{"formula": "Zn2Ge3O8", "sg": "P4_332", "xc": "r²SCAN", "remark": "without LO-TO splitting", "highest-frequency Γ mode without LO–TO splitting [cm-1]": 774}
{"formula": "MnP-type iridium monosilicide", "xc": "r²SCAN", "remark": "has imaginary modes; without LO-TO splitting", "highest-frequency Γ mode without LO–TO splitting [cm-1]": 435}
{"formula": "MgZnTe2", "sg": "Pmn21", "xc": "r²SCAN+rVV10", "remark": "without LO-TO splitting", "highest-frequency Γ mode without LO–TO splitting [cm-1]": 274}
{"formula": "Sr2OsH6", "sg": "Fm-3m", "xc": "r²SCAN", "remark": "without LO-TO splitting", "highest-frequency Γ mode without LO–TO splitting [cm-1]": 1909}
{"formula": "Ba3CoRu2O9", "sg": "P-3m1", "xc": "r²SCAN+U", "remark": "without LO-TO splitting", "highest-frequency Γ mode without LO–TO splitting [cm-1]": 707}
{"formula": "NbIrS4", "sg": "Pmn2_1", "xc": "r²SCAN+rVV10", "remark": "without LO-TO splitting", "highest-frequency Γ mode without LO–TO splitting [cm-1]": 440}
{"formula": "C3H11NO7P2Zn", "sg": "P-1", "xc": "r²SCAN+rVV10", "remark": "without LO-TO splitting", "highest-frequency Γ mode without LO–TO splitting [cm-1]": 3221}
{"formula": "half-Heusler HoNiBi", "xc": "r²SCAN", "remark": "without LO-TO splitting", "highest-frequency Γ mode without LO–TO splitting [cm-1]": 168}
{"formula": "BaZn3V2O8(OH)2", "sg": "R-3m", "xc": "r²SCAN", "remark": "has imaginary modes; without LO-TO splitting", "highest-frequency Γ mode without LO–TO splitting [cm-1]": 3034}
{"formula": "double perovskite Ba2YIrO6", "xc": "r²SCAN", "remark": "without LO-TO splitting", "highest-frequency Γ mode without LO–TO splitting [cm-1]": 779}
{"formula": "Na2MoO3(SeO3)", "sg": "P2_13", "xc": "r²SCAN", "remark": "without LO-TO splitting", "highest-frequency Γ mode without LO–TO splitting [cm-1]": 919}
{"formula": "C6H3Li2N3O7", "sg": "P21", "xc": "r²SCAN+rVV10", "remark": "without LO-TO splitting", "highest-frequency Γ mode without LO–TO splitting [cm-1]": 3196}
{"formula": "Cs2PdI2Cl4", "sg": "I4/mmm", "xc": "r²SCAN+rVV10", "remark": "without LO-TO splitting", "highest-frequency Γ mode without LO–TO splitting [cm-1]": 336}
{"formula": "BaPdSi", "sg": "P2_13", "xc": "r²SCAN", "remark": "without LO-TO splitting", "highest-frequency Γ mode without LO–TO splitting [cm-1]": 317}
{"formula": "Sr2ScVO6", "sg": "Fm-3m", "xc": "r²SCAN", "remark": "has imaginary modes; without LO-TO splitting", "highest-frequency Γ mode without LO–TO splitting [cm-1]": 833}
{"formula": "barium manganese carbonate (BaMn(CO3)2)", "sg": "R-3", "xc": "r²SCAN+U", "remark": "has imaginary modes; without LO-TO splitting", "highest-frequency Γ mode without LO–TO splitting [cm-1]": 1429}
{"formula": "La(SeO3)F", "sg": "P21/m", "xc": "r²SCAN", "remark": "without LO-TO splitting", "highest-frequency Γ mode without LO–TO splitting [cm-1]": 844}
{"formula": "PdSnF6", "sg": "P-31c", "xc": "r²SCAN", "remark": "without LO-TO splitting", "highest-frequency Γ mode without LO–TO splitting [cm-1]": 618}
{"formula": "Ni2NbAl", "sg": "Fm-3m", "xc": "r²SCAN", "remark": "without LO-TO splitting", "highest-frequency Γ mode without LO–TO splitting [cm-1]": 307}
{"formula": "lithium orthoniobate (Li3NbO4)", "sg": "P2/c", "xc": "r²SCAN", "remark": "without LO-TO splitting", "highest-frequency Γ mode without LO–TO splitting [cm-1]": 796}
{"formula": "Dy2Fe2Si2C", "sg": "C2/m", "xc": "r²SCAN", "remark": "without LO-TO splitting", "highest-frequency Γ mode without LO–TO splitting [cm-1]": 833}
{"formula": "La4Te3S4", "sg": "C2/m", "xc": "r²SCAN+rVV10", "remark": "without LO-TO splitting", "highest-frequency Γ mode without LO–TO splitting [cm-1]": 300}
{"formula": "EuMg2Sb2", "sg": "P-3m1", "xc": "r²SCAN+rVV10", "remark": "without LO-TO splitting", "highest-frequency Γ mode without LO–TO splitting [cm-1]": 241}
{"formula": "Pt2Sn3", "sg": "P6_3/mmc", "xc": "r²SCAN", "remark": "without LO-TO splitting", "highest-frequency Γ mode without LO–TO splitting [cm-1]": 172}
{"formula": "Ca2WO5", "sg": "Pnma", "xc": "r²SCAN", "remark": "has imaginary modes; without LO-TO splitting", "highest-frequency Γ mode without LO–TO splitting [cm-1]": 902}
{"formula": "EuBO3", "sg": "P-1", "xc": "PBEsol+U", "remark": "without LO-TO splitting", "highest-frequency Γ mode without LO–TO splitting [cm-1]": 1328}
{"formula": "ferrobustamite (Ca5FeSi6O18)", "xc": "r²SCAN+U", "remark": "without LO-TO splitting", "highest-frequency Γ mode without LO–TO splitting [cm-1]": 1088}
{"formula": "Sr2NdSbO6", "sg": "P21/c", "xc": "r²SCAN", "remark": "without LO-TO splitting", "highest-frequency Γ mode without LO–TO splitting [cm-1]": 718}
{"formula": "Sr4BiSbO", "sg": "Cmcm", "xc": "r²SCAN+rVV10", "remark": "without LO-TO splitting", "highest-frequency Γ mode without LO–TO splitting [cm-1]": 384}
{"formula": "BaAg2SnSe3S", "sg": "P1", "xc": "r²SCAN+rVV10", "remark": "without LO-TO splitting", "highest-frequency Γ mode without LO–TO splitting [cm-1]": 337}
{"formula": "Ba2Ni3F10", "sg": "C2/m", "xc": "r²SCAN+U", "remark": "without LO-TO splitting", "highest-frequency Γ mode without LO–TO splitting [cm-1]": 513}
{"formula": "Ag3InAl2Se6", "sg": "I-4", "xc": "r²SCAN+rVV10", "remark": "without LO-TO splitting", "highest-frequency Γ mode without LO–TO splitting [cm-1]": 374}